First-principles data

Q: What does PET-OMAD-S (machine-learned potential) give for rhombohedral ordered MgS0.5Te0.5 [R3m]?
A: The atomic volume is 28 Å3/atom.

Task: estimate the DFT-HSE06 result for RuPSe [P21/c] (at 3 GPa).
Answer: atomic volume 16 Å3/atom